Computed values

r²SCAN gives ZnIn2SiN4 [Pmn21] a calculated least direct gap of 1.63 eV.
r²SCAN gives Sm2Nb2O7 [R3m] (remark: 4f levels left out) a calculated least direct gap of 0.50 eV.
HSE06 predicts that Sr3Sc2O6 [Cmcm, No. 63] has a calculated least direct gap of 4.04 eV, a density of 4.52 g/cm³ and an energy above competing phases of 35 meV/atom.
HSE06 gives AgTiIO6 [P312, No. 149] a calculated least direct gap of 2.11 eV and a calculated band gap with spin-orbit coupling of 1.46 eV.
HSEsol gives RbPaS3 [Pnma, No. 62] a calculated least direct gap of 2.75 eV, a calculated band gap with spin-orbit coupling of 2.62 eV, a density of 4.77 g/cm³ and an energy above competing phases of 36 meV/atom.
HSE06 gives Be2Al6O11 [P-1, No. 2] a calculated least direct gap of 7.95 eV.
r2SCANh gives LiAlH4 [P21/c, No. 14] a calculated least direct gap of 5.59 eV, a density of 1.25 g/cm³ and an energy above competing phases of -8 meV/atom. As measured, LiAlH4 (phase not stated) has a density of 0.917 g/cm³ (298 K, monoclinic).
HSE06 predicts that CuGa2PS2 [I-4m2, No. 119] has a calculated least direct gap of 1.63 eV.